Simulation summary

Calculations on the point defect Se_P in CdInPSe (R3m) with HSE06 yield a (+/0) donor level above the valence band of 1.35 eV and a donor ionization energy (+/0) of 0.01 eV.

With r2SCAN, we obtain for the (112) surface of YCuP2 (P4/nmm) (ending in P over Y) a displacement of surface phosphorus atoms away from the middle of the slab of 0.16 angstrom.

With r2SCAN, we obtain for ThCr2Si2-type As₂Ni₂Pr (001) (terminated by half a plane of Pr, with As beneath) a mean of the two principal surface stresses (tension positive) of 1.1 N/m.

With HSE06, we obtain for the V_Sc–V_O center in cubic O₃Sc₂ (Ia3̄) (remark: the host may rearrange around v_O–v_Sc(+2)) a (2+/-) transition level above the valence band of 1.39 eV and a (2+/-) transition level below the conduction band of 4.31 eV.

Calculations on the (01-1) surface of CuSb6O8(SO4)2 (P-1) (ending in O over OS) with r2SCAN+rVV10 yield a site-projected magnetic moment of the outermost Cu atoms of 0.64 Bohr magnetons.

With r2SCAN+U, we obtain for a random alloy of Ni0.5Fe0.5WO4 (P2/c) a V/N of 11.0 Å^3/atom.

With r2SCAN+U, we obtain for the (001) surface of SrFeF5 (P21/c) (ending in F over F and F) a position of filled surface states above the valence band edge of 0.23 eV and a mean of the two principal surface stresses (tension positive) of 0.8 N/m.

Calculations on the point defect Hᵢ in O₂₀Sn₇Ti₃ (Cmmm) (in the growth that favours it most) with r2SCAN with HSE06 band edges (remark: further charges may be stable) yield a defect formation energy of the +1 charge state for EF at the valence band edge of -2.04 eV and a defect formation energy of the 0 charge state for EF at the valence band edge of 1.15 eV.